Simulation summary

We ran r2SCAN meta-GGA on monoclinic Ca5P8 [C2/m, monoclinic] and found that its calculated electronic band gap is 1.42 eV.

We ran the study of adsorption in the RPA (on RPBE's orbitals and structures) on the (001) face of orthorhombic NiTb2Si [Amm2, orthorhombic] and found that its ΔE_RPA(top − best non-top site) for CO is 0.30 eV.

We ran r2SCAN+U with independent particles and HSE06's gap, at 589 nm on Cs2MnF4 [I4/mmm] (gap: HSE06, wavelength: 589, thickness: 500) and found that its refractive index at 589 nm (for photon energies below the direct gap) is 1.56 and its double refraction at 589 nm (if that is longer than the direct-gap wavelength) is 0.001.

When the (011) face of monoclinic Ti7GeO16 [Pc, monoclinic] is calculated with r2SCAN meta-GGA, the surface formation energy is 1.13 J m-2.